Computed values

Q: What does r2SCAN+rVV10 give for BaSrBi₄O₁₂ (space group C2/m) (remark: doubtful: it includes the strain energy of another functional's geometry)?
A: The enthalpy of mixing ΔH_mix from the P3̄1m end members SrBi₂O₆ and BaBi₂O₆ is 6.359 meV per atom.